Simulation summary

Mg3BiPAs2 (P-6m2), at 0.5 GPa by PET-OMAD-S+D3(BJ) (machine-learned potential) → volume 28 Å³/atom